Computed values

| crystal | case | theory | effective coordination of Sc atoms | average length of bonds to Sc [Å] | effective coordination of Zr atoms | average length of bonds to Zr [Å] | effective coordination of O atoms | average length of bonds to O [Å] |
|---|---|---|---|---|---|---|---|---|
| monoclinic (P21/c) ZrO2 with Sc on 3.12% of the cation sites and H on 1.56% of the anion sites | stress-free, one quasi-random Zr31ScO63H cell | r²SCAN+rVV10 | 6.8 | 2.151 | 6.7 | 2.140 | 3.5 | 2.141 |
| monoclinic (P21/c) ZrO2 with Sc on 6.25% of cation sites and Cl on 3.12% of anion sites | zero stress, one Zr30Sc2O62Cl2 special quasirandom structure (SQS) | r²SCAN+rVV10 | 6.1 | 2.145 | 6.6 | 2.147 | 3.4 | 2.145 |